* K2Mg3F8 (space group C2/m): r²SCAN energy of formation -3.56 eV/atom
* potassium dithionate (K₂S₂O₆) (space group P321): r²SCAN energy of formation -1.78 eV/atom; vs experiment: formation enthalpy = -413.6 kcal/mol, or -1.794 eV/atom (trigonal)
* CuGdO₃ (space group R3̄c): r2SCAN+U energy of formation -2.20 eV/atom
* VAgRb₂Se₄ (space group Fddd): r2SCAN+rVV10 energy of formation -1.01 eV/atom
* La3Cu3Bi4 (space group I-43d): r²SCAN energy of formation -0.77 eV/atom
* TcSr₂O₄ (space group I4/mmm): r²SCAN energy of formation -2.62 eV/atom
* AlSc₂ (space group P6₃/mmc): r²SCAN energy of formation -0.37 eV/atom
* Ru₃Sr₂O₈ (space group C2/m): r2SCAN+U energy of formation -1.79 eV/atom
* MnBa₂F₆ (space group P3̄m1): r2SCAN+U energy of formation -3.77 eV/atom
* rock-salt dysprosium phosphide: r²SCAN energy of formation -1.88 eV/atom
* NiZr₃O (space group Cmcm): PBEsol energy of formation -1.38 eV/atom
* InAl3N4 (space group Cm): r²SCAN energy of formation -1.17 eV/atom
* 2H-TaLiS₂: r²SCAN energy of formation -1.45 eV/atom
* GaNiHf (space group P6̄2m): r²SCAN energy of formation -0.68 eV/atom
* ordered Ba₀.₇₅Sr₀.₂₅I₂ (space group Pm): r²SCAN energy of formation -2.05 eV/atom
* ordered Cs₀.₅Li₀.₅Br (space group P4/nmm): r2SCAN+rVV10 energy of formation -1.90 eV/atom
* GaAgGeTe₄ (space group I4̄): r2SCAN+rVV10 energy of formation -0.20 eV/atom
* V₆ZrP₄ (space group P6̄m2): r²SCAN energy of formation -0.96 eV/atom
* CaAl2Si2-type Mg₂BaAs₂: r²SCAN energy of formation -1.15 eV/atom
* Al₄ZnAs₄Se (space group Pmn2₁): r²SCAN energy of formation -0.67 eV/atom
* Pt₃Cr₃Ti₂ (space group Pmmm): r²SCAN energy of formation -0.59 eV/atom
* Sc₅As₄Te (space group Immm): r²SCAN energy of formation -1.55 eV/atom
* Bi₃TiNd (space group Pbcm): r2SCAN+rVV10 energy of formation -0.61 eV/atom
* Zn₂KRb₂F₇ (space group I4/mmm): r²SCAN energy of formation -2.85 eV/atom
* strontium azide (Sr(N₃)₂) (space group Fddd): r²SCAN energy of formation -0.23 eV/atom; vs experiment: formation enthalpy = 8.8 kJ/mol (298 K)
* CrNa₄O₅ (space group I4): r2SCAN+U energy of formation -1.79 eV/atom
* Cs2Bi2O5 (space group P1): r2SCAN+rVV10 energy of formation -1.38 eV/atom
* MnCrSi₂ (space group P2₁): r²SCAN energy of formation -0.26 eV/atom
* NiZn3 (space group I4/mmm): r²SCAN energy of formation -0.17 eV/atom
* AuTbGe (space group P6₃mc): r²SCAN energy of formation -0.94 eV/atom
* In₃AgAs₂S₂ (space group P4̄m2): r²SCAN energy of formation -0.46 eV/atom
* CdBe2Se3 (space group Fdd2): r²SCAN energy of formation -0.83 eV/atom